Formula & Space group & Theory & Result \\
\hline
La$_{3}$Ir$_{2}$Cu$_{2}$Si$_{4}$ & Immm & r²SCAN & absorptive part of the interband relative permittivity at 0.5 eV 40; absorptive part of the interband relative permittivity at 0.75 eV 24; absorptive part of the interband relative permittivity at 1 eV 24; absorptive part of the interband relative permittivity at 1.25 eV 15; absorptive part of the interband relative permittivity at 1.5 eV 16; absorptive part of the interband relative permittivity at 2 eV 15 \\
HfNi$_{4}$Al$_{3}$ & R$\bar{3}$m & r²SCAN & absorptive part of the interband relative permittivity at 3 eV 12; absorptive part of the interband relative permittivity at 5 eV 11 \\
La2MnZnC & P4/mmm & r²SCAN & absorptive part of the interband relative permittivity at 3 eV 9.1; absorptive part of the interband relative permittivity at 5 eV 6.7 \\
Sc$_{5}$PdPt$_{2}$ & Pbam & r²SCAN & absorptive part of the interband relative permittivity at 3 eV 9.8; absorptive part of the interband relative permittivity at 5 eV 9.3 \\
Sc4GeSe2S & P2/m & r²SCAN & absorptive part of the interband relative permittivity at 3 eV 6.9; absorptive part of the interband relative permittivity at 5 eV 7.9 \\
TmRu$_{2}$ & P6$_{3}$/mmc & r²SCAN & absorptive part of the interband relative permittivity at 3 eV 20; absorptive part of the interband relative permittivity at 5 eV 7.4 \\
VFeIrPt & Pmmm & r²SCAN & absorptive part of the interband relative permittivity at 3 eV 27; absorptive part of the interband relative permittivity at 5 eV 8.5 \\
Ni$_{5}$CuZn$_{4}$ & P4/mmm & r²SCAN & absorptive part of the interband relative permittivity at 3 eV 6.7; absorptive part of the interband relative permittivity at 5 eV 8.4 \\
Y$_{4}$Ge$_{3}$ & I$\bar{4}$3d & r²SCAN & absorptive part of the interband relative permittivity at 3 eV 10; absorptive part of the interband relative permittivity at 5 eV 8.7 \\
GaTh5Se4 & I4/m & r2SCAN+rVV10 & absorptive part of the interband relative permittivity at 3 eV 7.6; absorptive part of the interband relative permittivity at 5 eV 6.4 \\
BaMg2 & Fd-3m & r²SCAN & absorptive part of the interband relative permittivity at 3 eV 7.0; absorptive part of the interband relative permittivity at 5 eV 1.7 \\
YPdZnIn & F-43m & r²SCAN & absorptive part of the interband relative permittivity at 3 eV 10; absorptive part of the interband relative permittivity at 5 eV 10 \\
Sc$_{2}$As & P$\bar{6}$2m & r²SCAN & absorptive part of the interband relative permittivity at 3 eV 8.8; absorptive part of the interband relative permittivity at 5 eV 11 \\
La$_{3}$Rh$_{9}$B$_{2}$As & P$\bar{3}$m1 & r²SCAN & absorptive part of the interband relative permittivity at 0.5 eV 9.1; absorptive part of the interband relative permittivity at 0.75 eV 12; absorptive part of the interband relative permittivity at 1 eV 17; absorptive part of the interband relative permittivity at 1.25 eV 29; absorptive part of the interband relative permittivity at 1.5 eV 35; absorptive part of the interband relative permittivity at 2 eV 21 \\
YCu9Sn2 & P4/mbm & r²SCAN & absorptive part of the interband relative permittivity at 3 eV 12; absorptive part of the interband relative permittivity at 5 eV 7.4 \\
SrAg$_{5}$Ge$_{2}$ & Immm & r²SCAN & absorptive part of the interband relative permittivity at 3 eV 8.5; absorptive part of the interband relative permittivity at 5 eV 5.8 \\
Ni$_{6}$GaSi & P4/mmm & r²SCAN & absorptive part of the interband relative permittivity at 0.5 eV 28; absorptive part of the interband relative permittivity at 0.75 eV 71; absorptive part of the interband relative permittivity at 1 eV 81; absorptive part of the interband relative permittivity at 1.25 eV 68; absorptive part of the interband relative permittivity at 1.5 eV 49; absorptive part of the interband relative permittivity at 2 eV 26 \\
YFe2Al2C & P4/mmm & r²SCAN & absorptive part of the interband relative permittivity at 3 eV 11; absorptive part of the interband relative permittivity at 5 eV 9.1 \\
Ca$_{3}$Cu$_{2}$Ge$_{2}$P$_{4}$ & P$\bar{3}$m1 & r2SCAN+rVV10 & absorptive part of the interband relative permittivity at 3 eV 16; absorptive part of the interband relative permittivity at 5 eV 8.8 \\
Sr$_{6}$Mg$_{7}$ & R$\bar{3}$m & r²SCAN & absorptive part of the interband relative permittivity at 3 eV 3.6; absorptive part of the interband relative permittivity at 5 eV 2.0 \\
PrCuSi & P6$_{3}$/mmc & r²SCAN & absorptive part of the interband relative permittivity at 3 eV 9.5; absorptive part of the interband relative permittivity at 5 eV 10 \\
Sr$_{3}$Al$_{8}$ & Immm & r²SCAN & absorptive part of the interband relative permittivity at 0.5 eV 32; absorptive part of the interband relative permittivity at 0.75 eV 24; absorptive part of the interband relative permittivity at 1 eV 20; absorptive part of the interband relative permittivity at 1.25 eV 17; absorptive part of the interband relative permittivity at 1.5 eV 22; absorptive part of the interband relative permittivity at 2 eV 22 \\
La$_{2}$Ni$_{3}$IrSi$_{4}$ & P4mm & r²SCAN & absorptive part of the interband relative permittivity at 0.5 eV 85; absorptive part of the interband relative permittivity at 0.75 eV 53; absorptive part of the interband relative permittivity at 1 eV 34; absorptive part of the interband relative permittivity at 1.25 eV 21; absorptive part of the interband relative permittivity at 1.5 eV 14; absorptive part of the interband relative permittivity at 2 eV 13 \\
SrRh$_{2}$GeSi & P4/nmm & r²SCAN & absorptive part of the interband relative permittivity at 3 eV 8.6; absorptive part of the interband relative permittivity at 5 eV 5.5 \\